Computed values

When a freestanding ZrO2 membrane with (001) faces and 6 cation layers, derived from the polar oIII polymorph (Pca2_1) (polar axis along c, uptake of 3 H2O per face per 27 Å² cell, face polarity as cut) is calculated with one-shot HSE06 on r²SCAN+rVV10 orbitals and geometries (remark: not checked against measurements; the film left that phase as it relaxed, and what it became depends on the search), the surface excess energy per unit area relative to the parent crystal and gaseous H2O at 0 K, averaged over both sides is -0.424 J m-2 and the excess energy over the bulk monoclinic (P21/c) polymorph and free H2O molecules at 0 K is -55.2 meV per cation.
When a slab model of the tetragonal HfO2 (001) surface (P42/nmc, free-standing, 4 cation layers) (orientation given for a 3.6 × 3.6 × 5.2 Å bulk cell, uncapped film at its equilibrium in-plane lattice constants, areas referred to the as-cut film) is calculated with one-shot HSE06 on r²SCAN+rVV10 orbitals and geometries (remark: not checked against measurements; the film left that phase as it relaxed, and what it became depends on the search), the surface excess energy per unit area relative to the parent crystal, averaged over both sides is 0.768 J m-2 and the energy difference E − Em (m: bulk monoclinic P21/c phase) is 460.3 meV per cation.
When a freestanding Hf0.5Zr0.5O2 membrane with (111) faces and 5 cation layers, derived from the polar oIII polymorph (Pca2_1) (polar axis along c, alternating Hf and Zr planes, clean surfaces) is calculated with r²SCAN on r²SCAN+rVV10 geometries (remark: not checked against measurements; includes the effect of the field from its faces' net charge), the surface excess energy per unit area relative to the parent crystal, averaged over both sides is 1.414 J m-2 and the energy difference E − Em (m: bulk monoclinic P21/c phase) is 455.1 meV per cation.